Relaxed structures from a DFT study of interstitial Li at the As core of the 90° Shockley partial in GaAs (F-43m)

They can include metastable forms and reference structures, such as a clean host or a free molecule. Learned potentials proposed many of the starting structures, and made any amorphous part.

The defect in the dipole's cell (As288Ga288Li, charge -1), relaxed in r2SCAN:
577
Lattice="19.6274 -19.6999 0.0151 21.968 19.6999 -0.0305 0 0 16.0337" pbc="T T T"
Ga 22.715 -15.995 0.012
As 22.614 -13.539 0.01
Ga 17.981 -12.723 0.01
Ga 24.896 -12.678 0.004
As 10.967 -10.271 0.018
As 17.955 -10.262 0.01
As 24.866 -10.238 0.005
Ga 20.277 -9.44 0.009
As 20.313 -6.982 0.012
As 27.179 -7.001 0.006
Ga 22.63 -6.154 0.01
Ga 29.48 -6.227 0.019
Ga 8.594 -6.116 0.017
Ga 15.695 -6.148 0.004
As 29.52 -3.792 0.027
As 36.23 -3.78 0.017
As 8.505 -3.659 0.018
As 15.825 -3.69 0.001
As 22.743 -3.698 0.013
Ga 3.816 -2.864 0.013
Ga 18.184 -2.874 0.008
Ga 25.058 -2.862 0.01
As 18.518 -0.429 0.008
As 25.315 -0.409 0.013
Ga 35.915 0.268 0.019
Ga 1.125 0.417 0.016
Ga 20.837 0.42 -0.002
Ga 27.628 0.432 -0.006
As 35.425 2.795 -0.007
As 21.125 2.869 0.006
As 28.081 2.862 0.017
As 14.351 3.002 -0.004
Ga 16.634 3.749 0.005
Ga 23.454 3.706 0.01
As 30.558 6.11 0.029
As 16.705 6.183 0.007
As 23.571 6.163 0.004
Ga 32.904 6.931 0.003
Ga 18.998 6.991 0.001
Ga 25.898 6.984 0.011
As 12.128 9.421 -0.014
As 19.02 9.436 0
As 25.939 9.444 0
Ga 14.429 10.207 0.024
Ga 21.317 10.263 -0.006
Ga 28.265 10.265 0.008
As 21.283 12.716 -0.014
As 28.245 12.729 -0.008
Ga 16.68 13.48 -0.002
Ga 23.584 13.543 -0.015
As 23.483 15.997 -0.026
Ga 18.858 16.775 -0.024
Ga 31.811 -3.043 0.103
As 3.463 -0.413 0.078
Ga 7.91 0.403 0.059
Ga 30.485 3.626 0.064
As 14.405 12.64 0.058
As 32.04 -0.647 0.262
Ga 13.883 0.62 0.276
Ga 11.639 0.613 1.31
Ga 12.175 -6.055 1.945
As 12.239 -3.571 1.856
As 34.653 -0.496 1.923
As 10.961 2.935 1.9
Ga 8.7 7.023 1.949
As 16.967 -16.832 2.008
Ga 19.271 -15.991 2.011
As 19.158 -13.538 2.012
As 26.041 -13.499 1.992
Ga 14.454 -12.758 2.019
Ga 21.465 -12.717 2.011
As 14.457 -10.273 2.009
As 21.43 -10.262 2.011
As 28.306 -10.246 1.992
Ga 30.618 -9.49 2.003
Ga 9.809 -9.396 2.027
Ga 16.791 -9.44 2.017
Ga 23.732 -9.432 2.013
As 30.612 -7.065 2.007
As 16.832 -6.971 2.023
As 23.758 -6.982 2.014
As 9.826 -6.901 2.015
Ga 19.169 -6.157 2.02
Ga 26.063 -6.172 2.009
As 5.03 -3.666 2.025
As 19.293 -3.697 2.029
As 26.146 -3.719 2.011
Ga 21.628 -2.862 2.021
Ga 28.446 -2.92 2.018
Ga 35.122 -2.882 2.007
Ga 14.681 -2.812 1.986
As 28.671 -0.464 1.982
As 21.898 -0.41 2.031
Ga 17.493 0.408 2.042
Ga 24.224 0.439 2.018
Ga 39.298 0.415 1.972
As 4.234 2.876 2
As 17.706 2.864 2.011
As 24.593 2.881 2.021
Ga 34.144 3.552 2.017
Ga 20.008 3.696 2.015
Ga 26.96 3.695 2.036
Ga 6.487 3.761 1.963
Ga 13.203 3.824 1.973
As 34.084 6.058 1.994
As 13.262 6.243 2.004
As 20.12 6.151 2.007
As 27.061 6.159 2.02
Ga 15.569 6.983 2.011
Ga 22.427 6.987 2.009
Ga 29.414 6.951 2.043
As 15.58 9.416 2.02
As 22.468 9.445 2.001
As 29.451 9.437 2.014
Ga 17.869 10.241 2.005
Ga 24.781 10.276 2.003
As 17.836 12.685 2
As 24.761 12.736 1.994
Ga 20.12 13.52 1.992
Ga 27.079 13.573 1.999
As 20.021 15.97 1.982
Ga 22.297 16.812 1.976
As 21.987 19.27 1.974
Ga 32.891 -6.237 2.081
As 32.873 -3.802 2.146
Ga 7.349 -2.789 2.064
As 15.202 -0.401 2.068
Ga 4.657 0.429 2.065
As 31.681 2.727 2.067
As 7.038 -0.334 2.205
Ga 30.995 0.31 2.244
As 11.75 -0.361 3.639
Ga 35.876 0.399 3.834
Ga 11.189 -2.751 3.916
Ga 9.851 3.811 3.929
As 9.841 6.242 3.946
As 20.431 -16.823 4.017
Ga 22.723 -15.992 4.021
As 15.677 -13.539 4.015
As 22.612 -13.541 4.016
Ga 17.996 -12.715 4.016
Ga 24.903 -12.716 4.011
As 10.974 -10.268 4.024
As 17.968 -10.257 4.017
As 24.861 -10.27 4.013
Ga 27.157 -9.469 4.002
Ga 13.297 -9.394 4.006
Ga 20.286 -9.438 4.017
As 20.323 -6.982 4.019
As 27.157 -7.037 4.011
As 13.319 -6.903 3.985
Ga 29.466 -6.317 4.008
Ga 22.637 -6.151 4.018
Ga 15.676 -6.113 4.027
Ga 8.672 -6.002 4.026
As 29.463 -3.906 3.996
As 36.247 -3.755 3.998
As 22.753 -3.697 4.02
As 15.772 -3.646 4.039
As 8.701 -3.494 4.032
Ga 3.792 -2.873 4.017
Ga 18.154 -2.853 4.033
Ga 25.067 -2.871 4.017
As 3.456 -0.418 4.017
As 25.319 -0.418 4.019
As 38.215 -0.43 3.965
Ga 1.138 0.423 3.996
Ga 27.626 0.397 3.971
As 28.132 2.827 4.033
As 35.435 2.838 3.995
As 14.274 2.872 3.963
As 21.132 2.872 4.024
As 7.567 3.004 3.993
Ga 16.571 3.68 4.007
Ga 23.46 3.712 4.024
Ga 37.746 3.704 3.979
As 16.675 6.132 4.011
As 23.581 6.172 4.015
Ga 32.928 6.936 4.005
Ga 12.132 7.028 4.006
Ga 18.973 6.96 4.008
Ga 25.909 7.002 4.017
As 19.009 9.41 4.003
As 12.127 9.454 4.011
As 25.961 9.469 4.007
Ga 14.435 10.214 4.021
Ga 21.305 10.25 4.004
Ga 28.294 10.308 4.009
As 14.421 12.644 4.039
As 21.277 12.704 3.996
As 28.304 12.791 3.998
Ga 16.691 13.5 4.002
Ga 23.574 13.535 3.995
As 23.467 15.989 3.985
Ga 18.872 16.813 3.981
As 18.493 -0.409 4.1
Ga 14.047 0.398 4.055
Ga 20.832 0.422 4.068
Ga 30.571 3.573 4.09
As 30.588 6.075 4.052
Ga 31.686 -3.033 4.161
Ga 8.071 0.617 4.289
As 31.181 -0.631 4.638
Ga 10.308 0.606 5.333
As 28.915 -0.601 5.79
As 34.874 -0.46 5.862
As 10.933 2.931 5.91
As 16.964 -16.822 6.019
Ga 19.27 -15.991 6.025
As 19.16 -13.535 6.024
As 26.038 -13.496 6.03
Ga 14.502 -12.704 6.018
Ga 21.467 -12.716 6.024
As 21.431 -10.261 6.023
As 14.481 -10.235 6.007
As 28.307 -10.248 6.007
Ga 30.609 -9.465 6.032
Ga 9.812 -9.395 6.027
Ga 16.812 -9.423 6.02
Ga 23.733 -9.433 6.016
As 16.853 -6.964 6.016
As 23.761 -6.983 6.022
As 30.607 -7.036 6.036
As 9.825 -6.903 6.028
Ga 19.187 -6.151 6.023
Ga 26.068 -6.185 6.019
Ga 12.172 -6.055 6.01
As 5.004 -3.693 6.015
As 19.317 -3.696 6.023
As 26.146 -3.739 6.023
As 12.225 -3.567 6.009
Ga 28.452 -3.001 5.989
Ga 21.655 -2.861 6.031
Ga 35.103 -2.927 5.984
Ga 7.31 -2.809 6.015
As 21.982 -0.414 6.048
Ga 24.309 0.438 6.048
Ga 39.332 0.429 5.963
As 4.226 2.883 6.016
As 17.679 2.862 6.021
As 24.612 2.885 6.026
Ga 13.223 3.722 5.976
Ga 19.994 3.69 6.019
Ga 26.973 3.697 6.012
Ga 34.242 3.681 6.019
Ga 6.491 3.763 6.022
As 20.111 6.148 6.015
As 34.15 6.148 6.005
As 13.248 6.171 5.996
As 27.069 6.162 6.018
Ga 8.704 7.013 5.968
Ga 15.549 6.96 6.011
Ga 22.42 6.983 6.013
Ga 29.417 6.965 6.029
As 15.573 9.399 6.017
As 22.463 9.439 6.009
As 29.452 9.447 6.013
Ga 17.867 10.223 6.003
Ga 24.775 10.267 6.007
As 17.845 12.667 5.991
As 24.751 12.724 5.999
Ga 20.123 13.525 5.998
Ga 27.065 13.554 5.995
As 20.029 15.979 5.984
Ga 22.305 16.825 5.991
As 22.035 19.287 5.988
Ga 32.91 -6.277 6.059
As 32.885 -3.848 6.099
Ga 14.635 -2.783 6.065
As 6.756 -0.398 6.095
Ga 4.475 0.421 6.057
Ga 17.304 0.419 6.092
As 31.915 2.806 6.103
As 14.914 -0.332 6.209
Ga 32.619 0.417 6.31
As 10.197 -0.386 7.641
Ga 10.815 -2.774 7.916
Ga 35.954 0.374 7.864
Ga 9.865 3.78 7.931
As 20.429 -16.821 8.034
Ga 22.718 -15.989 8.034
As 15.675 -13.534 8.027
As 22.62 -13.532 8.03
Ga 17.995 -12.709 8.03
Ga 24.902 -12.668 8.022
As 10.977 -10.252 8.035
As 17.968 -10.248 8.029
As 24.878 -10.225 8.023
Ga 13.31 -9.416 8.015
Ga 20.289 -9.429 8.029
Ga 27.183 -9.42 8.011
As 20.33 -6.97 8.032
As 27.209 -6.973 8.024
As 13.352 -6.943 7.993
Ga 29.516 -6.179 8.04
Ga 8.594 -6.115 8.033
Ga 15.701 -6.139 8.023
Ga 22.65 -6.143 8.031
As 36.252 -3.801 7.968
As 8.504 -3.657 8.036
As 15.829 -3.683 8.02
As 22.782 -3.684 8.034
As 29.578 -3.723 8.036
Ga 3.818 -2.862 8.035
Ga 18.189 -2.868 8.03
Ga 25.111 -2.852 8.032
As 18.526 -0.423 8.032
As 25.545 -0.413 7.981
As 38.258 -0.438 7.965
Ga 20.848 0.423 8.025
Ga 27.968 0.416 7.976
As 35.442 2.815 8.011
As 7.622 2.885 8.003
As 21.128 2.873 8.023
As 28.188 2.865 7.993
As 14.347 3.003 8.013
Ga 23.458 3.711 8.02
Ga 37.748 3.705 8.003
Ga 16.628 3.754 8.022
As 30.598 6.109 8.025
As 9.833 6.214 7.968
As 16.701 6.187 8.02
As 23.571 6.167 8.018
Ga 12.13 6.995 7.998
Ga 18.994 6.994 8.017
Ga 25.899 6.985 8.016
Ga 32.936 6.957 8.008
As 12.126 9.427 8.011
As 19.019 9.438 8.014
As 25.94 9.445 8.013
Ga 14.433 10.194 8.022
Ga 21.315 10.266 8.012
Ga 28.266 10.268 8.014
As 14.42 12.623 8.04
As 21.284 12.718 8.005
As 28.244 12.731 8.005
Ga 16.698 13.461 7.988
Ga 23.584 13.547 8.005
As 23.484 16 7.998
Ga 18.867 16.796 7.984
As 3.474 -0.41 8.106
Ga 1.14 0.423 8.057
Ga 7.907 0.404 8.078
Ga 30.595 3.62 8.058
Ga 31.904 -3.023 8.165
Ga 13.875 0.621 8.293
As 32.495 -0.631 8.574
Ga 11.633 0.613 9.329
As 34.749 -0.639 9.723
As 12.238 -3.569 9.873
As 10.959 2.935 9.917
As 16.969 -16.826 10.032
Ga 19.273 -15.986 10.038
As 19.162 -13.533 10.034
As 26.042 -13.495 10.011
Ga 14.462 -12.746 10.03
Ga 21.469 -12.709 10.032
As 14.463 -10.263 10.027
As 21.44 -10.253 10.031
As 28.302 -10.242 10.013
Ga 30.607 -9.48 10.028
Ga 9.812 -9.39 10.042
Ga 16.797 -9.433 10.034
Ga 23.744 -9.418 10.031
As 16.84 -6.964 10.041
As 23.783 -6.965 10.033
As 30.603 -7.05 10.041
As 9.827 -6.898 10.033
Ga 19.179 -6.15 10.036
Ga 12.176 -6.052 9.963
Ga 26.092 -6.146 10.03
As 5.03 -3.668 10.045
As 19.311 -3.69 10.043
As 26.209 -3.69 10.037
Ga 35.13 -3.056 9.984
Ga 21.652 -2.854 10.032
Ga 14.679 -2.81 10.002
As 21.978 -0.406 10.02
Ga 24.345 0.428 9.982
Ga 39.281 0.42 9.996
As 4.237 2.877 10.021
As 17.704 2.87 10.025
As 24.621 2.879 10.01
Ga 34.141 3.567 10.009
Ga 20.006 3.703 10.028
Ga 26.987 3.684 10.009
Ga 6.488 3.763 9.983
Ga 13.201 3.824 9.991
As 34.098 6.072 10.005
As 13.262 6.242 10.02
As 20.117 6.157 10.023
As 27.073 6.153 10.011
Ga 8.698 7.026 9.969
Ga 15.569 6.983 10.026
Ga 22.426 6.99 10.022
Ga 29.419 6.963 10.026
As 15.579 9.414 10.03
As 22.467 9.446 10.018
As 29.453 9.446 10.016
Ga 17.868 10.238 10.019
Ga 24.781 10.275 10.017
As 17.835 12.681 10.01
As 24.761 12.735 10.012
Ga 20.117 13.522 10.008
Ga 27.079 13.571 10.016
As 20.014 15.974 9.995
Ga 22.29 16.817 9.997
As 21.973 19.274 10.006
Ga 32.913 -6.34 10.082
Ga 28.525 -2.885 10.056
Ga 7.349 -2.79 10.084
As 15.197 -0.399 10.082
As 28.912 -0.438 10.069
Ga 4.662 0.43 10.092
Ga 17.486 0.413 10.056
As 31.704 2.804 10.112
As 32.899 -3.934 10.157
As 7.042 -0.335 10.226
Ga 31.246 0.387 10.382
As 11.749 -0.361 11.657
Ga 11.189 -2.751 11.934
As 38.091 -0.444 11.936
Ga 35.675 0.329 11.935
Ga 9.851 3.809 11.946
As 20.438 -16.823 12.036
Ga 22.729 -15.986 12.041
As 15.654 -13.565 12.031
As 22.618 -13.534 12.035
Ga 17.98 -12.729 12.035
Ga 24.91 -12.701 12.03
As 10.973 -10.267 12.041
As 17.961 -10.267 12.033
As 24.877 -10.25 12.032
Ga 13.296 -9.396 12.023
Ga 20.283 -9.441 12.034
Ga 27.174 -9.434 12.023
As 20.328 -6.983 12.034
As 27.193 -6.99 12.036
As 13.32 -6.905 12.003
Ga 29.499 -6.216 12.048
Ga 15.676 -6.114 12.042
Ga 22.644 -6.145 12.033
Ga 8.672 -6.003 12.044
As 36.242 -3.785 12.027
As 22.773 -3.69 12.032
Ga 3.788 -2.876 12.036
Ga 18.156 -2.852 12.041
Ga 25.094 -2.857 12.033
As 3.45 -0.42 12.038
As 25.383 -0.405 12.019
Ga 1.131 0.42 12.018
Ga 20.853 0.421 12.045
Ga 27.707 0.437 12.003
As 35.379 2.793 11.997
As 14.275 2.872 11.978
As 21.14 2.872 12.026
As 28.108 2.873 12.042
As 7.569 3.002 12.011
Ga 16.571 3.684 12.024
Ga 23.471 3.706 12.02
Ga 37.714 3.673 11.994
As 16.674 6.138 12.03
As 9.84 6.239 11.962
As 23.585 6.167 12.02
Ga 32.919 6.937 12.009
Ga 12.13 7.024 12.022
Ga 18.972 6.965 12.027
Ga 25.915 6.994 12.018
As 12.125 9.448 12.026
As 19.004 9.417 12.024
As 25.963 9.463 12.016
Ga 14.441 10.188 12.044
Ga 21.303 10.25 12.021
Ga 28.294 10.305 12.02
As 21.271 12.704 12.014
As 28.305 12.788 12.013
Ga 16.691 13.475 12.021
Ga 23.571 13.533 12.012
As 23.462 15.987 12.003
Ga 18.854 16.808 11.992
As 29.555 -3.774 12.064
As 15.774 -3.646 12.052
As 8.701 -3.495 12.05
As 18.506 -0.407 12.097
Ga 14.046 0.399 12.07
Ga 30.502 3.666 12.078
As 30.565 6.136 12.055
As 14.427 12.607 12.068
Ga 31.844 -2.998 12.159
Ga 8.075 0.615 12.309
As 32.271 -0.615 12.381
Ga 10.31 0.607 13.351
Ga 39.252 0.404 13.942
As 10.935 2.931 13.927
As 16.954 -16.84 14.019
Ga 19.266 -15.999 14.035
As 19.152 -13.543 14.04
As 26.038 -13.498 14.046
Ga 14.457 -12.758 14.031
Ga 21.462 -12.719 14.04
As 14.457 -10.274 14.023
As 21.43 -10.262 14.039
As 28.303 -10.253 14.023
Ga 30.603 -9.473 14.042
Ga 9.809 -9.399 14.045
Ga 16.793 -9.447 14.034
Ga 23.733 -9.427 14.032
As 16.841 -6.982 14.03
As 23.764 -6.975 14.038
As 9.825 -6.906 14.046
Ga 19.177 -6.162 14.035
Ga 26.071 -6.16 14.037
Ga 12.171 -6.057 14.027
As 5.004 -3.698 14.03
As 19.307 -3.705 14.032
As 26.164 -3.708 14.046
As 12.226 -3.568 14.025
Ga 35.113 -2.972 14.038
Ga 21.644 -2.868 14.033
Ga 7.309 -2.811 14.032
As 34.706 -0.562 13.964
As 28.688 -0.459 14.043
As 21.957 -0.419 14.038
Ga 24.272 0.44 14.022
As 4.23 2.88 14.033
As 17.685 2.863 14.033
As 24.593 2.886 14.035
Ga 34.135 3.591 14.005
Ga 13.225 3.72 13.992
Ga 20.002 3.686 14.028
Ga 26.944 3.712 14.042
Ga 6.492 3.762 14.039
As 20.115 6.145 14.029
As 34.082 6.077 14.022
As 13.251 6.168 14.011
As 27.057 6.172 14.035
Ga 8.702 7.01 13.983
Ga 15.55 6.961 14.036
Ga 22.426 6.976 14.026
As 22.464 9.434 14.023
As 29.445 9.457 14.034
Ga 17.863 10.23 14.03
Ga 24.778 10.259 14.021
As 17.832 12.675 14.028
As 24.751 12.717 14.013
Ga 20.114 13.523 14.015
Ga 27.066 13.548 14.012
As 20.014 15.978 13.999
Ga 22.292 16.823 14.005
As 21.984 19.283 13.99
As 30.601 -7.047 14.054
Ga 32.908 -6.316 14.088
As 32.894 -3.909 14.137
Ga 28.472 -2.912 14.056
Ga 14.637 -2.783 14.079
As 6.756 -0.4 14.112
Ga 4.477 0.418 14.071
Ga 17.313 0.418 14.096
As 31.64 2.742 14.099
Ga 29.401 6.981 14.056
As 15.572 9.4 14.052
As 14.921 -0.332 14.22
Ga 31.011 0.244 14.231
Li 33.422 1.249 15.509
As 10.2 -0.386 15.658
Ga 10.816 -2.775 15.932
Ga 9.866 3.779 15.947
As 20.426 -16.827 16.043
As 15.654 -13.554 16.041
Ga 13.3 -9.431 16.031
Ga 27.168 -9.44 16.027
As 13.347 -6.955 16.008
As 38.239 -0.463 15.977
As 7.624 2.884 16.019
Ga 37.762 3.689 16.002
As 9.835 6.213 15.982
Ga 12.132 6.991 16.011
